Fe13In2Ga in Amm2 by BEEF-vdW → net spin moment 1.97 μ_B/atom
In4IrRh2(10-11) surface in R-3m, thickness t = 11.5 Å by DFT-HSE06 (remark: doubtful: it includes the strain energy of another functional's geometry) → specific surface energy 1.37 J/m²
chromium disilicide in Fddd by PET-OMat-S (machine-learned potential) → E_f -0.32 eV atom⁻¹ [experiment: CrSi2 (P6222): formation enthalpy = -23.1 kcal/mol (298 K)]
CaO6S2 in R3, 2D form, thickness of 2 layers by DFT (LDA) → cleavage energy 0.15 J/m²
RuRhZnSn in F-43m, (110) surface, 4.4 Å film by DFT-r2SCAN → specific surface energy 1.74 J/m²
CoMnS2 in P-4m2, 2D form, thickness of 2 layers by r2SCAN+D3(BJ) → vacuum work function 4.99 eV
Al6Cu2NiPt in Cm, point defect Ir_Pt, site fraction 1/4 by DFT-HSE06 → substitutional energy 0.00 eV
BiGePd(1 0 0) surface in C2/m, thickness t = 17.5 Å by DFT-r2SCAN → D(E) averaged from about 0.2 eV below to about 0.2 eV above EF 0.366 states/eV per atom
tritin tetroxide in P21/c, point defect Ir_Sn (6-fold site), site fraction 1/12 by r2SCAN+rVV10 → substitutional energy 3.69 eV
CsCl-type CoGa, point defect As_Ga, site fraction 1/16 by PBEsol+DMFT → maximum PM-phase persistent d-shell moment 0.269 Bohr magnetons, maximum instantaneous local moment of a d shell 1.373 Bohr magnetons
Ag8MgSn2(1 1 0) surface in C2/m, thickness t = 3.9 Å by DFT-PBEsol → specific surface energy 1.01 J/m²
Mo2SSe2Te in P-6m2, point defect Mo_Se^{0} (site 1 of 2), 36 atoms/cell by DFT-r2SCAN (remark: doubtful: the moment doesn't fit the electron count, so bands are partly filled on this k-mesh) → net spin magnetization integrated over the cell 1.375 Bohr magnetons, maximum atom-resolved spin moment 1.046 Bohr magnetons